Relaxed structures from a DFT study of interstitial O at the threading screw (c-type) dislocation in GaN (P63mc)

They can include metastable forms and reference structures, such as a clean host or a free molecule. Learned potentials proposed many of the starting structures, and made any amorphous part.

The defect in the dipole's cell (Ga336N336O, charge +2), relaxed in r2SCAN:
673
Lattice="17.5781 -19.2567 2.5678 20.6375 19.2567 -2.5087 0 0 10.3674" pbc="T T T"
N 15.375 13.297 -1.409
N 16.968 10.53 -1.349
N 23.314 10.562 -1.301
N 24.89 13.333 -1.289
N 20.14 10.551 -1.248
N 18.539 13.314 -1.198
N 21.715 13.326 -1.163
N 20.099 16.089 -0.953
N 23.28 16.097 -0.989
Ga 13.755 8.691 -0.926
Ga 26.523 8.731 -0.875
Ga 15.347 11.445 -0.814
Ga 15.354 5.948 -0.665
Ga 24.933 5.983 -0.665
Ga 16.947 8.698 -0.692
Ga 23.333 8.726 -0.663
Ga 24.921 11.479 -0.728
Ga 20.14 8.715 -0.601
Ga 18.536 11.457 -0.627
Ga 21.729 11.47 -0.599
Ga 16.926 14.207 -0.587
Ga 18.55 5.961 -0.515
Ga 21.741 5.976 -0.512
Ga 20.119 14.214 -0.466
Ga 23.312 14.223 -0.509
Ga 16.964 3.213 -0.334
Ga 20.154 3.223 -0.283
Ga 23.336 3.241 -0.344
Ga 18.499 16.96 -0.251
N 4.247 3.232 -0.24
Ga 21.688 16.966 -0.225
Ga 12.213 0.477 0
Ga 15.394 0.471 -0.019
Ga 18.576 0.471 -0.004
Ga 21.746 0.481 0.005
Ga 24.888 0.513 -0.017
O 30.671 1.14 -0.014
N 32.842 3.315 0.048
N 7.494 3.218 0.074
Ga 2.624 2.286 0.24
N 9.3 0.321 0.281
Ga 23.381 -2.268 0.37
Ga 5.821 2.28 0.368
Ga 34.448 2.284 0.409
N 28.236 -3.192 0.464
Ga 13.833 -2.279 0.471
N 9.049 5.941 0.505
N 31.235 6.011 0.517
Ga 26.554 -2.25 0.591
N 10.619 8.692 0.689
Ga 24.974 -5.029 0.772
N 8.952 -3.143 0.777
N 10.729 3.209 0.818
N 29.515 3.371 0.758
N 29.653 8.758 0.756
N 7.427 -5.918 0.925
Ga 12.248 -5.026 0.903
Ga 10.649 -2.267 0.908
Ga 9.046 2.392 0.879
Ga 31.279 2.678 0.912
Ga 7.39 5.03 0.88
Ga 32.911 5.121 0.89
N 12.222 5.937 0.969
N 28.026 6.033 0.954
N 13.795 8.687 1.029
Ga 10.65 -7.764 1.148
Ga 26.562 -7.801 1.071
N 31.343 -3.161 1.127
Ga 8.983 7.774 1.147
N 26.472 8.761 1.079
N 15.392 11.431 1.138
Ga 28.142 -5.028 1.167
N 24.892 11.511 1.227
N 5.806 -3.16 1.32
N 15.378 5.916 1.291
N 24.902 5.964 1.29
N 16.969 8.681 1.262
N 23.313 8.726 1.291
N 18.553 11.462 1.326
Ga 29.738 -7.806 1.431
Ga 9.062 -4.986 1.364
N 13.803 3.139 1.431
N 26.494 3.188 1.359
Ga 10.582 5.031 1.392
Ga 29.67 5.159 1.378
N 18.559 5.929 1.44
N 21.735 5.948 1.442
N 20.142 8.705 1.352
N 21.723 11.483 1.354
N 16.971 14.222 1.365
N 23.3 14.259 1.445
Ga 7.474 -7.765 1.506
N 34.496 -3.164 1.501
Ga 29.697 -2.21 1.52
Ga 12.166 7.783 1.529
N 20.131 14.24 1.487
N 16.978 3.164 1.623
N 23.339 3.185 1.614
Ga 28.098 7.855 1.569
Ga 13.759 10.525 1.633
Ga 31.317 -5.049 1.657
N 7.167 -0.376 1.689
N 28.218 0.398 1.712
N 20.161 3.177 1.673
Ga 26.513 10.588 1.725
N 18.536 16.999 1.702
N 21.701 17.006 1.729
Ga 5.868 -5.031 1.789
N 4.156 -0.391 1.814
N 32.824 -0.348 1.841
Ga 26.525 5.075 1.834
Ga 15.353 7.778 1.831
Ga 15.371 13.241 1.822
Ga 7.391 -2.271 1.895
N 1.006 -0.406 1.856
N 36.037 -0.402 1.917
N 15.41 0.4 1.939
N 24.964 0.422 1.946
Ga 28.141 2.349 1.853
Ga 13.76 5.032 1.863
Ga 24.928 7.821 1.857
Ga 16.954 10.519 1.881
Ga 23.33 10.564 1.928
Ga 24.918 13.327 1.94
N 12.244 0.319 1.963
N 18.59 0.418 1.953
N 21.776 0.425 1.963
Ga 12.228 2.252 2.049
Ga 18.55 7.787 1.99
Ga 21.74 7.805 2.001
Ga 20.14 10.544 1.982
Ga 18.54 13.282 2.029
Ga 32.879 -2.288 2.129
N 29.445 -0.281 2.129
Ga 16.959 5.04 2.091
Ga 23.34 5.063 2.087
Ga 21.726 13.303 2.066
Ga 4.234 -2.282 2.195
N 2.614 2.349 2.196
Ga 20.152 5.05 2.158
Ga 23.307 16.059 2.238
N 15.388 -16.023 2.323
N 18.604 -16.023 2.259
N 17.015 -2.331 2.27
N 20.21 -2.325 2.252
N 23.413 -2.324 2.33
Ga 8.775 0.358 2.31
Ga 15.389 2.293 2.31
Ga 24.943 2.323 2.283
N 5.806 2.37 2.317
Ga 20.116 16.042 2.274
N 13.83 -2.345 2.424
Ga 18.572 2.3 2.39
Ga 21.758 2.309 2.39
N 34.429 2.358 2.367
N 17.004 -13.283 2.512
N 20.212 -13.288 2.515
N 18.615 -5.066 2.478
N 21.813 -5.065 2.524
N 18.611 -10.545 2.608
N 17.015 -7.801 2.628
N 20.214 -7.806 2.612
N 15.417 -5.068 2.578
N 26.642 -2.338 2.574
Ga 2.585 0.461 2.596
Ga 5.696 0.469 2.603
Ga 31.305 0.586 2.622
N 23.424 -13.3 2.696
N 13.817 -13.242 2.67
N 21.816 -10.551 2.683
N 15.414 -10.528 2.69
N 23.413 -7.806 2.748
N 25.009 -5.055 2.728
Ga 13.857 -0.449 2.746
Ga 17.01 -0.45 2.692
Ga 20.185 -0.445 2.694
Ga 23.365 -0.435 2.718
Ga 26.551 -0.426 2.705
Ga 34.454 0.454 2.683
Ga 37.636 0.455 2.669
Ga 17.008 -16.971 2.81
N 13.813 -7.794 2.798
N 31.232 2.483 2.803
N 7.43 5.034 2.833
N 32.856 5.11 2.845
N 25.014 -10.562 2.913
N 12.206 -10.511 2.925
N 12.223 -5.065 2.856
N 10.664 -2.356 2.877
N 8.977 2.225 2.851
N 26.599 -7.814 3.025
Ga 18.618 -3.198 2.97
Ga 21.802 -3.193 3.003
Ga 4.195 3.208 2.986
Ga 15.424 -14.214 3.141
Ga 18.606 -14.219 3.067
N 10.608 -7.751 3.105
N 28.197 -5.081 3.124
Ga 15.444 -3.201 3.059
Ga 10.806 -0.493 3.081
N 9.03 7.754 3.105
Ga 21.789 -14.224 3.154
Ga 17.019 -11.461 3.243
Ga 20.201 -11.466 3.242
Ga 17.029 -5.951 3.199
Ga 20.208 -5.952 3.175
Ga 24.995 -3.174 3.171
Ga 15.435 -8.698 3.345
Ga 18.615 -8.708 3.255
Ga 21.796 -8.71 3.318
Ga 23.387 -5.949 3.3
N 9.008 -4.968 3.326
Ga 12.295 -3.218 3.347
Ga 7.371 3.161 3.292
Ga 32.917 3.245 3.306
N 29.633 5.093 3.331
Ga 23.381 -11.474 3.402
Ga 13.843 -11.428 3.403
N 29.784 -7.813 3.388
Ga 13.851 -5.954 3.381
N 10.63 4.967 3.355
Ga 24.97 -8.722 3.53
N 7.43 -7.736 3.463
N 29.917 -2.49 3.487
N 12.207 7.746 3.487
N 28.066 7.823 3.526
Ga 12.242 -8.679 3.578
Ga 26.55 -5.969 3.589
N 31.413 -5.103 3.605
N 13.794 10.516 3.589
Ga 10.655 -11.42 3.706
Ga 10.651 -5.918 3.729
N 5.839 -4.968 3.747
Ga 28.167 -3.26 3.678
Ga 8.979 5.92 3.732
Ga 31.3 5.986 3.745
N 26.484 10.579 3.681
N 28.004 2.276 3.816
N 13.803 4.985 3.821
N 26.48 5.049 3.793
N 15.383 7.757 3.786
N 24.901 7.806 3.812
N 16.972 10.524 3.834
N 15.385 13.28 3.774
Ga 9.061 -8.67 3.914
Ga 28.148 -8.726 3.858
N 7.42 -2.154 3.856
Ga 29.658 3.273 3.932
N 18.561 7.773 3.943
Ga 10.572 8.688 3.917
N 20.143 10.547 3.935
N 23.313 10.564 3.883
N 24.889 13.337 3.895
Ga 29.748 -5.987 4.015
Ga 9.061 -3.152 3.99
N 12.255 2.188 3.997
Ga 10.606 3.163 4.043
N 16.976 5.008 4.045
N 23.319 5.036 4.041
N 21.732 7.791 3.954
Ga 29.703 8.743 3.984
N 18.549 13.304 3.983
N 21.717 13.325 4.02
N 32.981 -2.266 4.068
N 4.243 -2.229 4.15
Ga 29.766 -0.73 4.126
N 20.151 5.022 4.112
Ga 7.471 -5.917 4.152
N 24.901 2.283 4.238
Ga 12.165 5.934 4.198
Ga 28.107 6.008 4.2
N 20.108 16.084 4.231
N 23.282 16.097 4.195
N 15.393 2.247 4.264
N 18.571 2.263 4.344
N 21.745 2.272 4.344
Ga 13.756 8.689 4.258
Ga 26.517 8.746 4.312
Ga 31.406 -3.336 4.367
Ga 15.351 11.434 4.371
Ga 5.88 -3.171 4.548
N 2.629 0.501 4.549
N 5.83 0.535 4.533
Ga 15.356 5.947 4.519
Ga 24.927 5.992 4.52
Ga 16.949 8.694 4.492
Ga 23.33 8.729 4.521
Ga 24.919 11.483 4.457
N 16.98 -0.486 4.647
N 20.172 -0.481 4.649
N 31.262 0.399 4.627
N 34.466 0.49 4.635
N 37.652 0.493 4.623
Ga 26.515 3.271 4.59
Ga 20.141 8.713 4.583
Ga 18.539 11.45 4.556
Ga 21.729 11.469 4.585
Ga 16.937 14.19 4.594
Ga 34.52 -3.237 4.725
N 13.764 -0.495 4.701
N 23.342 -0.48 4.673
N 26.468 -0.471 4.672
Ga 13.765 3.206 4.659
Ga 18.552 5.959 4.67
Ga 21.741 5.975 4.672
Ga 20.122 14.21 4.717
Ga 23.312 14.224 4.675
N 16.997 -16.914 4.767
Ga 23.337 3.242 4.842
N 18.602 -3.222 4.925
Ga 7.469 -0.402 4.934
Ga 27.99 0.615 4.901
N 4.241 3.236 4.943
Ga 16.968 3.212 4.851
Ga 20.157 3.222 4.901
Ga 18.509 16.952 4.933
N 18.602 -14.175 5.021
N 15.389 -3.221 5.014
N 21.81 -3.223 4.96
Ga 32.876 -0.519 5.048
N 10.423 -0.347 5.038
Ga 21.692 16.965 4.959
N 15.403 -14.173 5.097
N 21.801 -14.175 5.106
N 20.213 -5.963 5.129
N 25.025 -3.218 5.134
Ga 1.038 -0.461 5.084
Ga 4.234 -0.451 5.051
Ga 36.065 -0.475 5.141
N 17.006 -11.437 5.197
N 20.208 -11.441 5.194
N 18.61 -8.7 5.208
N 17.005 -5.958 5.153
Ga 12.197 0.484 5.207
Ga 15.39 0.472 5.17
Ga 18.578 0.471 5.181
Ga 21.754 0.481 5.19
Ga 24.906 0.511 5.158
N 32.838 3.241 5.246
N 15.406 -8.69 5.298
N 21.815 -8.71 5.272
N 23.419 -5.968 5.257
N 13.793 -5.947 5.336
N 12.155 -3.19 5.309
N 7.486 3.221 5.256
N 23.411 -11.464 5.356
N 13.809 -11.42 5.357
N 9.236 0.418 5.406
Ga 2.622 2.287 5.424
Ga 15.418 -16.052 5.545
Ga 18.596 -16.049 5.486
N 12.199 -8.681 5.534
N 25.011 -8.732 5.486
N 26.61 -5.98 5.547
Ga 17.011 -2.28 5.499
Ga 20.199 -2.278 5.48
N 28.234 -3.214 5.636
Ga 23.385 -2.269 5.555
Ga 5.812 2.286 5.555
Ga 34.471 2.261 5.598
Ga 17.015 -13.295 5.741
Ga 20.193 -13.296 5.744
N 10.611 -11.433 5.663
N 10.586 -5.92 5.687
Ga 18.614 -5.031 5.708
Ga 13.824 -2.277 5.655
N 9.05 5.937 5.69
N 31.241 5.98 5.7
Ga 18.61 -10.54 5.838
N 28.196 -8.742 5.815
Ga 20.206 -7.788 5.842
Ga 15.428 -5.029 5.81
Ga 21.798 -5.031 5.753
Ga 26.568 -2.26 5.793
Ga 13.848 -13.271 5.907
Ga 23.377 -13.314 5.921
Ga 15.432 -10.529 5.923
Ga 21.794 -10.548 5.912
N 9.018 -8.68 5.869
Ga 17.023 -7.782 5.86
Ga 31.284 2.318 5.9
N 29.606 3.23 5.876
N 10.619 8.686 5.872
N 29.66 8.741 5.939
Ga 13.836 -7.776 6.028
Ga 23.388 -7.793 5.977
N 29.793 -5.974 5.972
Ga 24.977 -5.03 5.953
N 8.938 -3.136 5.965
N 10.734 3.207 6.015
Ga 24.975 -10.566 6.141
N 7.424 -5.913 6.107
Ga 12.242 -5.017 6.087
Ga 10.629 -2.26 6.121
Ga 9.038 2.393 6.073
Ga 7.387 5.031 6.064
Ga 32.889 5.053 6.077
Ga 12.245 -10.52 6.155
N 12.224 5.935 6.153
N 28.078 5.971 6.154
N 13.796 8.683 6.213
Ga 10.65 -7.757 6.333
Ga 26.56 -7.806 6.253
N 31.401 -3.207 6.29
Ga 8.982 7.771 6.331
N 26.489 8.736 6.267
N 15.395 11.422 6.323
Ga 28.138 -5.051 6.351
N 16.971 8.677 6.446
N 24.897 11.5 6.412
Ga 9.057 -4.983 6.549
N 5.805 -3.158 6.506
N 26.535 3.158 6.548
N 15.379 5.912 6.476
N 24.919 5.949 6.475
N 20.145 8.701 6.536
N 23.32 8.719 6.475
N 18.557 11.456 6.51
N 21.726 11.48 6.538
N 16.977 14.207 6.548
Ga 29.74 -7.812 6.616
N 13.803 3.132 6.62
Ga 10.584 5.03 6.582
Ga 29.724 5.04 6.556
N 18.562 5.926 6.624
N 21.742 5.942 6.627
N 23.303 14.256 6.63
Ga 7.473 -7.76 6.691
N 34.525 -3.19 6.68
Ga 29.72 -2.325 6.654
Ga 12.166 7.78 6.714
N 20.133 14.238 6.671
N 28.284 0.347 6.838
N 16.98 3.161 6.808
N 23.353 3.177 6.798
Ga 28.118 7.816 6.753
Ga 13.76 10.52 6.818
Ga 31.332 -5.07 6.851
N 7.158 -0.372 6.869
N 20.167 3.174 6.857
Ga 26.52 10.572 6.909
N 18.531 16.996 6.889
N 21.701 17.005 6.913
Ga 5.867 -5.028 6.973
N 1.01 -0.407 7.04
N 4.156 -0.389 7.002
N 32.889 -0.42 7.007
Ga 13.759 5.026 7.048
Ga 26.543 5.053 7.023
Ga 15.354 7.775 7.015
Ga 24.935 7.809 7.042
Ga 15.373 13.233 7.007
Ga 7.385 -2.257 7.084
N 36.052 -0.412 7.101
N 15.41 0.394 7.125
N 18.594 0.417 7.136
N 21.786 0.422 7.146
N 24.996 0.402 7.121
Ga 28.175 2.299 7.076
Ga 16.956 10.515 7.066
Ga 23.333 10.559 7.112
Ga 24.92 13.319 7.123
N 29.538 -0.366 7.158
N 12.233 0.289 7.154
Ga 12.232 2.226 7.241
Ga 18.552 7.784 7.175
Ga 21.744 7.801 7.185
Ga 20.143 10.541 7.167
Ga 18.544 13.275 7.215
Ga 21.728 13.301 7.25
Ga 32.911 -2.333 7.304
Ga 16.96 5.038 7.275
Ga 20.156 5.047 7.342
Ga 23.348 5.056 7.272
N 18.604 -16.023 7.442
Ga 4.234 -2.28 7.378
N 20.211 -2.326 7.436
N 2.613 2.35 7.38
Ga 23.308 16.057 7.422
N 15.393 -16.025 7.503
N 17.017 -2.334 7.453
N 23.413 -2.329 7.513
Ga 8.796 0.347 7.505
Ga 15.391 2.288 7.495
Ga 24.957 2.307 7.467
N 5.8 2.372 7.505
Ga 20.115 16.042 7.458
N 13.834 -2.359 7.606
Ga 18.575 2.298 7.574
Ga 21.764 2.306 7.575
N 34.443 2.336 7.555
N 17.001 -13.285 7.695
N 20.21 -13.287 7.699
N 18.615 -5.068 7.661
N 21.811 -5.066 7.708
Ga 31.333 0.438 7.736
N 18.609 -10.547 7.791
N 17.013 -7.806 7.812
N 20.213 -7.808 7.795
N 15.419 -5.074 7.762
N 26.641 -2.357 7.766
Ga 2.587 0.462 7.78
Ga 5.705 0.47 7.786
N 13.8 -13.273 7.861
N 23.422 -13.3 7.877
N 21.814 -10.552 7.866
N 15.408 -10.541 7.876
N 23.411 -7.81 7.931
N 25.005 -5.065 7.908
Ga 13.847 -0.461 7.925
Ga 17.011 -0.452 7.875
Ga 20.189 -0.446 7.877
Ga 23.375 -0.44 7.903
Ga 26.565 -0.449 7.942
Ga 34.466 0.433 7.865
Ga 37.642 0.453 7.851
N 31.26 2.325 7.873
Ga 17.011 -16.973 7.994
N 13.814 -7.806 7.981
N 12.231 -5.085 8.038
N 8.96 2.262 8.038
N 7.42 5.051 8.018
N 32.849 5.072 8.026
N 25.012 -10.569 8.096
N 12.204 -10.525 8.11
N 10.68 -2.42 8.077
N 26.592 -7.831 8.207
Ga 15.448 -3.206 8.242
Ga 18.619 -3.2 8.153
Ga 21.8 -3.194 8.188
Ga 4.192 3.211 8.17
Ga 15.422 -14.221 8.326
Ga 18.605 -14.22 8.251
Ga 21.787 -14.222 8.337
N 10.61 -7.763 8.289
N 28.175 -5.131 8.305
Ga 10.714 -0.538 8.277
N 9.03 7.758 8.289
Ga 17.018 -11.465 8.427
Ga 20.199 -11.466 8.425
Ga 18.614 -8.71 8.439
Ga 17.03 -5.955 8.383
Ga 20.207 -5.953 8.359
Ga 24.987 -3.185 8.358
Ga 32.87 3.189 8.443
Ga 15.434 -8.709 8.529
Ga 21.793 -8.712 8.502
Ga 23.383 -5.953 8.484
N 9.007 -4.99 8.508
Ga 12.308 -3.24 8.539
Ga 7.368 3.177 8.467
N 10.628 4.97 8.541
N 29.657 4.981 8.516
Ga 13.835 -11.45 8.587
Ga 23.378 -11.476 8.586
N 29.785 -7.825 8.571
N 7.432 -7.748 8.647
Ga 13.856 -5.967 8.564
N 29.877 -2.649 8.562
Ga 24.964 -8.731 8.715
N 12.206 7.747 8.672
N 28.076 7.791 8.707
Ga 12.242 -8.692 8.763
Ga 26.532 -5.994 8.778
N 31.417 -5.122 8.8
N 13.792 10.52 8.773
Ga 10.656 -11.449 8.891
Ga 10.655 -5.929 8.911
N 5.839 -4.978 8.93
Ga 28.137 -3.321 8.868
Ga 8.976 5.923 8.914
Ga 31.29 5.949 8.922
N 26.488 10.568 8.863
Ga 28.146 -8.732 9.042
N 7.423 -2.179 9.041
N 27.999 2.211 9.029
N 13.8 4.984 9.004
N 26.48 5.025 8.976
N 15.382 7.759 8.97
N 24.904 7.798 8.996
Ga 9.063 -8.684 9.097
Ga 29.6 -0.903 9.147
N 18.559 7.775 9.127
N 21.732 7.792 9.137
Ga 10.572 8.69 9.1
Ga 29.745 -6 9.197
Ga 9.072 -3.175 9.164
N 12.241 2.18 9.186
Ga 10.566 3.146 9.187
Ga 29.685 3.129 9.172
N 16.975 5.009 9.228
N 23.318 5.035 9.224
Ga 29.703 8.729 9.166
Ga 7.471 -5.929 9.336
N 32.976 -2.312 9.255
N 4.246 -2.233 9.333
N 20.15 5.024 9.295
N 15.389 2.248 9.448
N 24.891 2.275 9.416
Ga 12.161 5.932 9.38
Ga 28.121 5.963 9.367
N 18.568 2.264 9.527
N 21.741 2.273 9.528
Ga 31.371 -3.341 9.553
N 31.254 0.03 9.646
Ga 5.88 -3.183 9.729
N 2.636 0.5 9.733
N 5.858 0.522 9.723
N 16.982 -0.488 9.83
N 20.166 -0.482 9.831
N 34.459 0.49 9.826
N 37.654 0.494 9.807
Ga 13.757 3.205 9.838
Ga 26.524 3.238 9.768
Ga 34.521 -3.258 9.909
N 13.779 -0.503 9.884
N 23.325 -0.482 9.854
N 26.422 -0.475 9.897
N 16.999 -16.916 9.951
N 18.602 -3.224 10.108
N 21.807 -3.225 10.144
Ga 7.502 -0.437 10.096
Ga 28.077 0.48 10.109
N 18.601 -14.175 10.205
N 15.395 -3.226 10.198
Ga 4.244 -0.455 10.231
N 15.403 -14.18 10.281
N 21.798 -14.172 10.291
N 17.006 -5.961 10.337
N 20.212 -5.965 10.313
N 25.014 -3.227 10.317
Ga 32.927 -0.575 10.253
Ga 1.041 -0.461 10.268
Ga 36.069 -0.471 10.326
N 10.494 -0.426 10.266
N 17.005 -11.44 10.381
N 20.207 -11.441 10.378
N 18.609 -8.702 10.392
N 23.417 -5.97 10.441
N 23.408 -11.458 10.54
N 13.804 -11.434 10.54
N 15.405 -8.697 10.482
N 21.813 -8.709 10.456
N 13.798 -5.957 10.521
N 12.178 -3.209 10.501
Ga 15.415 -16.058 10.732
Ga 18.595 -16.049 10.67
N 12.199 -8.692 10.719
N 25.011 -8.73 10.671
N 26.61 -5.975 10.737
Ga 17.013 -2.281 10.683
Ga 20.198 -2.278 10.664
N 10.608 -11.46 10.847
Ga 17.012 -13.297 10.925
Ga 20.191 -13.296 10.928
N 10.59 -5.927 10.871
Ga 18.613 -5.032 10.892
Ga 21.797 -5.032 10.937
Ga 18.608 -10.541 11.022
N 28.196 -8.739 10.999
Ga 17.021 -7.785 11.043
Ga 20.205 -7.788 11.026
Ga 15.429 -5.033 10.992
Ga 13.837 -13.291 11.082
Ga 23.372 -13.306 11.106
Ga 15.427 -10.537 11.104
Ga 21.791 -10.546 11.096
N 9.019 -8.691 11.053
Ga 13.836 -7.784 11.212
Ga 23.387 -7.793 11.161
N 29.787 -5.969 11.154
Ga 24.974 -10.563 11.325
Ga 12.24 -10.534 11.336
